Simulation summary

α-cristobalite SiO2(101) with a single-silanol density of 4.9 nm⁻², band of the symmetric C-H stretch of CH2 bonded to two C (2 modes per cell) at the reacting site after the step O-H* + SiMe3(NC4H8) → O-SiMe2(NC4H8)* + CH4, 1.6 nm² cell by PBEsol (remark: such values missed their lab check in r2SCAN+rVV10; the product may have lower forms) -> intensity-weighted centroid of the harmonic frequencies 2988 1/cm
β-Si3N4(0001) with NH2 and NH coverages of 6.0 and 6.0 nm⁻², band of the antisymmetric N-C stretch of CH3 bonded to N (2 modes per cell) at the reacting site before the step N-Hf(NH2)(NMe2)2* + NH3 → N-Hf(NH2)2(NMe2)* + HNMe2 (earlier: Hf(NMe2)4 binds at N-H and loses NMe2 as HNMe2, then NH3 replaces the grafted group's NMe2 with NH2, releasing HNMe2), 1.5 nm² cell by r2SCAN+rVV10 (remark: such values missed their lab check in r2SCAN+rVV10) -> intensity-weighted centroid of the harmonic frequencies 1173 1/cm, harmonic wavenumber ν̃ of the deuterated analogue (D instead of H) 1171 1/cm
hydroxylated (-111) surface of monoclinic HfO2 with 2.3 terminal OH/nm² and 2.3 bridging OH/nm², band of the bend of OH bonded to two Hf (the highest in wavenumber of 4 such; one mode per cell) at the reacting site after the step O-H* + SiH3(NSi2H6) → O-SiH3* + disilazane, 1.3 nm² cell by PBEsol (remark: such values missed their lab check in r2SCAN+rVV10; the product may have lower forms) -> band position (harmonic approximation) 1106 1/cm
otherwise H-covered Ge(110), band of the Ge-H stretch of GeH bonded to three Ge (2 modes per cell) at the reacting site after the step B2H6(g) → BH3* + BH3(g) (at two bonded surface atoms (bare Ge and bare Ge)), 1.4 nm² cell by rev-vdW-DF2 (remark: the product may have lower forms) -> intensity-weighted centroid of the harmonic frequencies 1952 1/cm
cubic BAs, C on the As site adjacent to a vacant B site, charge 0, C3v symmetry, local vibrational mode: the 3rd highest of 5, mostly of atoms other than the defect's C, 2-fold degenerate, in a phonon gap by HSE06 at r2SCAN's lattice (remark: its lab check passed, but had no case like this; another spin is lower in r2SCAN) -> harmonic vibrational frequency (64-site supercell, single k-point) 546 1/cm
bare Ru(0001), band of the Ni-C stretch of C bonded to Ni and O (one mode per cell) at the reacting site after the step Ni(CO)4 → Ni(CO)3* + CO*, 1.0 nm² cell by r2SCAN+rVV10 (remark: such values missed their lab check in r2SCAN+rVV10; the product may have lower forms) -> band position (harmonic approximation) 504 1/cm
OH-terminated amorphous InGaZnO4 (6.9 OH nm⁻²), band of the C-N stretch of NH bonded to C and Si (mixed with the rock of CH3 bonded to C; Si-N stretch of NH bonded to C and Si; one mode per cell) at the reacting site before the step O-H* + O-SiH2(NHtBu)* → (O)2SiH2* + tBuNH2 (earlier: SiH2(NHtBu)2 binds at O-H and loses NHtBu as tBuNH2), 1.2 nm² cell by r2SCAN+rVV10 (remark: such values missed their lab check in r2SCAN+rVV10; one small patch, and a learned potential made the glass) -> band position (harmonic approximation) 1012 1/cm
clean Si(001)-2×1, band of the C-H stretch of CH bonded to three Si (one mode per cell) at the reacting site after the step AsH3(g) → AsH2* + H* (at the two atoms of one dimer (bare Si and bare C)), 2.4 nm² cell by r2SCAN+rVV10 (remark: the product may have lower forms) -> band position (harmonic approximation) 3005 1/cm, Morse-estimated fundamental ν01 2871 1/cm, harmonic wavenumber ν̃ of the deuterated analogue (D instead of H) 2206 1/cm
clean GaN(10-10), band of the Ga-N stretch of N bonded to three Ga and Hf (one mode per cell) at the reacting site after the step Hf(NMe2)4 → Hf(NMe2)3* + NMe2*, 1.0 nm² cell by rev-vdW-DF2 (remark: the product may have lower forms) -> band position (harmonic approximation) 518 1/cm
sapphire (Al2O3), C on the O site adjacent to Zn on the Al site, charge +2, C1 symmetry, local vibrational mode: the 2nd highest of 2, an asymmetric O-C-O stretch by PBEsol at r2SCAN's lattice (remark: its lab check passed, but had no case like this) -> harmonic wavenumber ν̃ 946 1/cm
2H-MoS2, N on the S site, 2H polytype, at the measured lattice, charge -1, C3v symmetry, local vibrational mode: the highest of 3 by HSE06 -> harmonic wavenumber ν̃ 595 1/cm
one-third dissociated H2S monolayer on zinc-blende ZnS(110) (one molecule per surface Zn, fragments SH and H), band of the S-H stretch of weakly hydrogen-bonded SH bonded to Zn (one mode per cell), 1.2 nm² cell by PBEsol -> band position (harmonic approximation) 2429 1/cm
zincblende GaAs, N on the As site adjacent to Si on the As site, charge -1, Cs symmetry, local vibrational mode: the highest of 6 by PBEsol at r2SCAN's lattice -> harmonic vibrational frequency (64-site supercell, single k-point) 459 1/cm
La2O3(0001) (hexagonal, hydroxylated, 10.0 OH/nm²), band of the bend of OH bonded to three La (the 3rd highest in wavenumber of 3 such; 2 modes per cell) at the reacting site before the step O-HfCl3* + H2O → O-HfCl2(OH)* + HCl (earlier: HfCl4 binds at O-H and loses Cl as HCl), 1.2 nm² cell by rev-vdW-DF2 (remark: such values missed their lab check in r2SCAN+rVV10; one of several forms of this termination; less sure, as it couples to atoms that were held) -> intensity-weighted centroid of the harmonic frequencies 582 1/cm
clean Ir(111), band of the rock of CH3 bonded to C (mixed with the twist of CH2 bonded to C and Ir; the 3rd highest in wavenumber of 3 such; one mode per cell) at the reacting site after the step ZnEt* → Zn* + Et* (earlier: ZnEt2 dissociates at its bond to Et), 1.0 nm² cell by PBEsol (remark: such values missed their lab check in r2SCAN+rVV10; the product may have lower forms) -> band position (harmonic approximation) 864 1/cm
CuAu-type InGaAs2, Be on the Ga site adjacent to S on the As site, In and Ga in alternate (001) planes (the real alloy is mostly random), charge 0, Cs symmetry, local vibrational mode: the 2nd highest of 3 by HSE06 at r2SCAN's lattice -> harmonic vibrational frequency (64-site supercell, single k-point) 432 1/cm
zincblende GaP, N on the P site adjacent to a vacant P site, charge +3, Cs symmetry, local vibrational mode: the 2nd highest of 3 by r2SCAN -> harmonic wavenumber ν̃ 478 1/cm, harmonic vibrational frequency (64-site supercell, single k-point) 484 1/cm, harmonic frequency ω with nitrogen-15 substituted for the defect's nitrogen-14 atom 464 1/cm
clean Mo(110), band of the C-H stretch of CH3 bonded to two Mo and Pt (the highest in wavenumber of 3 such; one mode per cell) at the reacting site after the step Pt(MeCp)Me3 → Pt(MeCp)Me2* + Me*, 1.1 nm² cell by rev-vdW-DF2 (remark: such values missed their lab check in r2SCAN+rVV10; other bonds also changed, which the equation doesn't show; the product may have lower forms) -> band position (harmonic approximation) 2959 1/cm
rutile GeO2 (P42/mnm), Al on the Ge site adjacent to N on the O site, charge +4, C1 symmetry, local vibrational mode: the 2nd highest of 4 found about its light atoms, an asymmetric O-N-O stretch by PBEsol at r2SCAN's lattice (remark: its lab check passed, but had no case like this; the defect has a further local mode, which wasn't calculated; further local modes may be missing) -> harmonic wavenumber ν̃ 1160 1/cm